{"compound": "one P-for-Al substitution 4.0 Å deep in Al3Ta(110) with Al termination", "method": "RPBE on rescaled rev-vdW-DF2 geometries", "remark": "the same calculation in rev-vdW-DF2 missed its lab check on pure metals", "substitution energy of P for Al (P referenced to gas-phase PH3 minus 3/2 H2, Al to solid Al) [eV]": 0.67}
{"compound": "Cu in place of one Rh atom in the top plane of the Rh(110) surface", "method": "BEEF-vdW on rescaled rev-vdW-DF2 geometries", "remark": "the same calculation in rev-vdW-DF2 missed its lab check on pure metals", "Cu_Rh defect formation energy with chemical potentials from solid Cu and solid Rh [eV]": -0.29, "segregation energy E_seg with respect to the same type of site at a depth of 5.2 Å (negative if this site is favoured) [eV]": -0.53}
{"compound": "Hf_Ti defect 4.7 Å beneath the Si-terminated (111) surface of C54-TiSi2", "system": "axes a < b < c", "method": "BEEF-vdW on rescaled rev-vdW-DF2 geometries", "remark": "the same calculation in rev-vdW-DF2 missed its lab check on pure metals; the clean surface is partly reconstructed", "Hf_Ti defect formation energy with chemical potentials from solid Hf and solid Ti [eV]": 0.39}
{"compound": "Ti in place of one Si atom in the top plane of the Ru/Si-terminated CsCl-type RuSi(110) surface", "method": "rev-vdW-DF2", "remark": "this method missed its lab check on pure metals", "Ti_Si defect formation energy with chemical potentials from solid Ti and solid Si [eV]": -0.43, "segregation energy E_seg with respect to the same type of site at a depth of 4.2 Å (negative if this site is favoured) [eV]": 0.56}
{"compound": "Sn_Mo defect 3.0 Å below the Mo(100) surface", "method": "BEEF-vdW on rescaled rev-vdW-DF2 geometries", "remark": "the same calculation in rev-vdW-DF2 missed its lab check on pure metals", "substitutional energy of Sn at the Mo site (reference states: crystalline α-Sn and Mo) [eV]": 0.61, "segregation energy E_seg with respect to the same type of site at a depth of 4.6 Å (negative if this site is favoured) [eV]": -0.47}
{"compound": "single B-for-Mo substitution 1.2 Å deep in the Si-terminated (10-11) slab of hexagonal MoSi2", "system": "B relaxes off the site", "method": "RPBE on rescaled rev-vdW-DF2 geometries", "remark": "the same calculation in rev-vdW-DF2 missed its lab check on pure metals; a host atom moved far off its site; metastable, as the impurity lies lower away from the site", "substitution energy of B for Mo (B referenced to gas-phase BH3 minus 3/2 H2, Mo to solid Mo) [eV]": 2.01}
{"compound": "F_Cu defect 1.2 Å below the Cu(110) surface", "system": "F relaxes off the site", "method": "rev-vdW-DF2", "remark": "this method missed its lab check on pure metals", "reaction energy for substituting F for Cu, consuming HF(g) and yielding ½ H2(g) and Cu(s) [eV]": 0.31, "segregation energy E_seg with respect to the same type of site at a depth of 3.7 Å (negative if this site is favoured) [eV]": -1.53}
{"compound": "one molybdenum atom incorporated on the rhodium sublattice of RhAl at 4.3 Å below the Al/Rh-terminated (110) face", "method": "BEEF-vdW on rescaled rev-vdW-DF2 geometries", "remark": "the same calculation in rev-vdW-DF2 missed its lab check on pure metals", "Mo_Rh defect formation energy with chemical potentials from solid Mo and solid Rh [eV]": 2.55}
{"compound": "C in place of one Mo atom 1.5 Å below the Si-terminated Mo3Si(110) surface", "system": "C relaxes off the site", "method": "rev-vdW-DF2", "remark": "this method missed its lab check on pure metals", "E_sub (C from CH4(g) − 2 H2(g), Mo to Mo(s)) [eV]": 3.63, "segregation energy E_seg with respect to the same type of site at a depth of 4.1 Å (negative if this site is favoured) [eV]": -0.41}
{"compound": "one O-for-Si substitution 1.5 Å deep in IrSi(011) with Si termination", "system": "axes b < a < c, O relaxes off the site", "method": "RPBE on rescaled rev-vdW-DF2 geometries", "remark": "the same calculation in rev-vdW-DF2 missed its lab check on pure metals; metastable, as the impurity lies lower away from the site", "E_f(O_Si) referenced to H2O(g) − H2(g) and solid Si [eV]": 3.70, "segregation energy E_seg with respect to the same type of site at a depth of 4.5 Å (negative if this site is favoured) [eV]": -1.45}
{"compound": "Cu in place of one Nb atom 0.7 Å below the Si-terminated NbSi2(10-12) surface", "method": "r2SCAN+rVV10 on rescaled rev-vdW-DF2 geometries", "remark": "the same calculation in rev-vdW-DF2 missed its lab check on pure metals", "Cu_Nb defect formation energy with chemical potentials from solid Cu and solid Nb [eV]": 1.72, "segregation energy E_seg with respect to the same type of site at a depth of 4.1 Å (negative if this site is favoured) [eV]": -1.91}
{"compound": "Mg in place of one Ir atom 3.8 Å below the Ir(100) surface", "method": "RPBE on rescaled rev-vdW-DF2 geometries", "remark": "the same calculation in rev-vdW-DF2 missed its lab check on pure metals; the real surface reconstructs, unlike this one", "Mg_Ir defect formation energy with chemical potentials from solid Mg and solid Ir [eV]": -0.55}
{"compound": "As_W defect 1.5 Å below the W(100) surface", "system": "As relaxes off the site", "method": "BEEF-vdW on rescaled rev-vdW-DF2 geometries", "remark": "the same calculation in rev-vdW-DF2 missed its lab check on pure metals; metastable, as the impurity lies over 1 eV lower away from the site", "substitution energy of As for W (As referenced to gas-phase AsH3 minus 3/2 H2, W to solid W) [eV]": 0.61, "segregation energy E_seg with respect to the same type of site at a depth of 4.6 Å (negative if this site is favoured) [eV]": -0.89}
{"compound": "Si-terminated MnP-type RhSi(011) with one Si atom replaced by Mo at a depth of 4.2 Å", "system": "axes b < a < c", "method": "RPBE on rescaled rev-vdW-DF2 geometries", "remark": "the same calculation in rev-vdW-DF2 missed its lab check on pure metals; a whole plane shifted sideways, so it may depend on the slab's size", "Mo_Si defect formation energy with chemical potentials from solid Mo and solid Si [eV]": 3.25}
{"compound": "substitutional Pt atom in the top layer of Al(111)", "method": "RPBE on rescaled rev-vdW-DF2 geometries", "remark": "the same calculation in rev-vdW-DF2 missed its lab check on pure metals", "Pt_Al defect formation energy with chemical potentials from solid Pt and solid Al [eV]": -1.84}
{"compound": "Ta in place of one W atom 5.1 Å below the Si-terminated tetragonal WSi2(112) surface", "method": "RPBE on rescaled rev-vdW-DF2 geometries", "remark": "the same calculation in rev-vdW-DF2 missed its lab check on pure metals", "Ta_W defect formation energy with chemical potentials from solid Ta and solid W [eV]": -0.06}